{"compound": "nitrogen-on-oxygen substitutional defect in InGaZnO4 (amorphous)", "system": "at an O site originally bonded to Ga at 1.89 Å, Zn at 2.07 Å, In at 2.13 Å, Zn at 2.15 Å", "method": "DFT (r2SCAN)", "remark": "a learned potential made the glass; not checked against measurements, and a related check on crystals missed; a single hole may be bound too weakly; one site in one model", "(+1/0) level's depth below the conduction band minimum [eV]": 0.66, "(0/-1) level's depth below the conduction band minimum [eV]": 0.31, "(+1/0) level relative to the valence band maximum [eV]": 0.72, "(0/-1) level relative to the valence band maximum [eV]": 1.07}